{"formula": "KTh2C2Te2", "sg": "C2/m", "case": "(001) surface", "xc": "r2SCAN+rVV10", "surface energy [J/m²]": 0.6}
{"formula": "LiBaPd", "sg": "P63/mmc, no. 194", "case": "(11-20) slab", "xc": "r²SCAN", "surface energy [J/m²]": 0.4}
{"formula": "W10ZnC10", "sg": "P3m1, no. 156", "case": "(0001) slab", "xc": "r²SCAN", "surface energy [J/m²]": 1.1}
{"formula": "Hf5NiSb2", "sg": "I4/mcm, no. 140", "case": "(100) slab", "xc": "r²SCAN", "surface energy [J/m²]": 1.3}
{"formula": "BaNiAs", "sg": "Pnma", "case": "(001) surface, no spin", "xc": "r²SCAN", "surface energy [J/m²]": 0.5}
{"formula": "BaAlSi", "sg": "P63/mmc", "case": "(0001) surface", "xc": "r2SCAN+rVV10", "surface energy [J/m²]": 1.0}
{"formula": "Ba3PbN", "sg": "Pm-3m, no. 221", "case": "(100) slab", "xc": "r2SCAN+rVV10", "surface energy [J/m²]": 0.6}
{"formula": "Li2PdAu", "sg": "Fm-3m, no. 225", "case": "(311) slab", "xc": "r²SCAN", "surface energy [J/m²]": 1.1}
{"formula": "Chevrel-phase TlMo6S8", "case": "(11-20) slab", "xc": "r²SCAN", "surface energy [J/m²]": 0.5}
{"formula": "cubic CaAuBi", "case": "(100) slab, another termination", "xc": "r2SCAN+rVV10", "surface energy [J/m²]": 1.0}
{"formula": "CaAu5", "sg": "F-43m", "case": "(111) surface", "xc": "r2SCAN+rVV10", "surface energy [J/m²]": 1.1}
{"formula": "YMgGa", "sg": "P-62m, no. 189", "case": "(11-20) slab", "xc": "GGA-PBE", "surface energy [J/m²]": 1.1}